First-principles data

1. GaMnIr2 in P4/mmm: HSE06 magnetic moment 1.12 μB/atom
2. CaPtTe in I41md: PET-OMat-S (machine-learned potential) formation energy -0.97 eV/atom